When an In atom (bonded to 5 O and 1 H; to 5 O without the defect; 2.08 Å from the defect) at interstitial H (charge -1; as H on metal; nearest metals In at 2.1 Å, In at 2.1 Å, Zn at 2.7 Å, Ga at 2.7 Å and In at 2.7 Å) in amorphous InGaZnO4 is calculated with HSE06 on r2SCAN geometries (remark: such values missed their lab check, which had only other elements; a learned potential made the glass; usually not the lowest form at this charge; the sign means little, as η is near 1), the ¹¹⁵In quadrupolar coupling constant C_Q is -196 MHz.